Formula	Space group	Case	Theory	Remark	Result
monoclinic hafnium oxide	-	pair made of Sn incorporated on the Hf sublattice and the H interstitial (Sn_Hf–Hᵢ), N↑ − N↓ equivalent to 1 μB at q = 0 and 0 μB at q = -1, higher-lying local minimum at q = -1	HISS	one charge is never the lowest (negative U); this method missed its lab check	transition level above valence band (0/-1) 4.74 eV; transition level below conduction band (0/-1) 1.83 eV
normal spinel magnesium aluminate	-	Ru interstitial (Ruᵢ)	r²SCAN with HSE06 band edges	a lower state may be missing; less sure for a partly filled d or f shell; the host's gap may be too narrow	transition level above valence band (0/-1) 5.52 eV; transition level below conduction band (0/-1) 1.67 eV; transition level above valence band (-1/-2) 6.63 eV; transition level below conduction band (-1/-2) 0.56 eV
monoclinic ZrO2	P21/c	C on O's site next to Mg on Zr's site, in its lowest form at each charge	HSE06 hybrid DFT	its two charges lie on unlike sites or axes; not checked against measurements	transition level above valence band (+4/+2) 2.64 eV; pressure coefficient of the transition level's height above the valence band (+4/+2) -35 meV/GPa; pressure coefficient of the transition level's depth below the conduction band (+4/+2) 31 meV/GPa
4H-silicon carbide	-	pair made of the H interstitial and the O interstitial (Hᵢ–Oᵢ), N↑ − N↓ equivalent to 1 μB at q = 0 and 0 μB at q = -1, higher-lying local minimum at q = 0	DD-r²SCAN	one charge is never the lowest (negative U)	transition level above valence band (0/-1) 0.82 eV; transition level below conduction band (0/-1) 2.68 eV